First-principles data

amorphous InGaZnO4 of low density (5.24 g/cm³), O atom (neighbours Ga at 1.81 Å (which has 3 O), Ga at 1.83 Å (4 O), Zn at 2.24 Å (5 O); 3.34 Å from the defect) at an O vacancy holding one H (charge 0; as H on metal; the missing O was bonded to 1 In and 2 Zn; nearest metals Zn at 1.9 Å, In at 2.4 Å, Zn at 2.9 Å, Ga at 3.1 Å and Ga at 3.4 Å); r²SCAN (remark: a learned potential made the glass; the structure isn't a minimum in HSE06; this form is never the stable one in HSE06); integrated s spin density within the atom's PAW sphere: 0.004 electrons; p-projected spin density integrated over the atomic PAW sphere: 0.090 electrons